Calculated properties

## SnCuEr3S7 [P6_3, #173], Al_Sn
r²SCAN with HSE06 band edges results
remark: further charges may be stable
number of unpaired spins in charge state 0: 1
number of unpaired spins in charge state -1: 0.00

## wurtzite aluminum nitride, Ru_Al
r²SCAN with HSE06 band edges results
number of unpaired spins in charge state -3: 2